Simulation summary

When the (021) orthorhombic ordered AgCoTe<sub>2.5</sub>Se<sub>0.5</sub> surface (space group Pmmn) is calculated with r2SCAN, the E<sub>surf</sub> is 0.34 J/m^2.
We ran r²SCAN+rVV10 on the (0001) hexagonal ZrTe<sub>2</sub> surface (space group P6<sub>3</sub>mc) and found that its E<sub>surf</sub> is 0.16 J/m^2.
We ran r²SCAN+rVV10 on the (10-1) surface of TiVO4 (space group P21/m) and found that its E<sub>surf</sub> is 0.82 J/m^2.
When the (001) tetragonal AlLiGe<sub>2</sub>P<sub>4</sub> surface (space group I-4) is calculated with r2SCAN (remark: may be polar), the E<sub>surf</sub> is 0.85 J/m^2.
When the (110) monoclinic Ti<sub>2</sub>TlCsO<sub>5</sub> surface (space group Cm) is calculated with r2SCAN, the E<sub>surf</sub> is 0.48 J/m^2.
We ran r²SCAN+rVV10 on the (0001) rhombohedral Pa<sub>3</sub>TlO<sub>8</sub> surface (space group R-3m) and found that its E<sub>surf</sub> is 0.37 J/m^2.
When the (010) monoclinic WYN<sub>3</sub> surface (space group C2/c) is calculated with r2SCAN, the E<sub>surf</sub> is 1.26 J/m^2.
When the (001) surface of Cs2UO4 (space group I4/mmm) is calculated with r2SCAN, the E<sub>surf</sub> is 0.10 J/m^2.
When the (001) orthorhombic Sn<sub>3</sub>ZrO<sub>8</sub> surface (space group Pmn2<sub>1</sub>) is calculated with r2SCAN, the E<sub>surf</sub> is 1.44 J/m^2.
When the (100) tetragonal InZr<sub>3</sub> surface (space group I4/mmm) is calculated with r2SCAN, the E<sub>surf</sub> is 1.64 J/m^2.
We ran r2SCAN on the (001) tetragonal Ta<sub>4</sub>C<sub>5</sub> surface (space group I4/m) and found that its E<sub>surf</sub> is 1.56 J/m^2.
When the (101) tetragonal Ga<sub>2</sub>Pt<sub>3</sub>Si<sub>4</sub> surface (space group I4/mmm) is calculated with r2SCAN, the E<sub>surf</sub> is 1.15 J/m^2.
When the (114) tetragonal TaTh<sub>2</sub>BiO<sub>8</sub> surface (space group I-42m) is calculated with r2SCAN, the E<sub>surf</sub> is 1.02 J/m^2.
When the (111) tetragonal ordered WGe<sub>1.5</sub>Si<sub>0.5</sub> surface (space group P-4m2) is calculated with r2SCAN, the E<sub>surf</sub> is 2.00 J/m^2.
We ran r2SCAN on the (100) monoclinic Pb<sub>2</sub>SiO<sub>5</sub> surface (space group C2/c) and found that its E<sub>surf</sub> is 0.43 J/m^2.
When the (001) monoclinic MgCa<sub>2</sub>TeO<sub>6</sub> surface (space group P2<sub>1</sub>/c) is calculated with r2SCAN, the E<sub>surf</sub> is 1.48 J/m^2.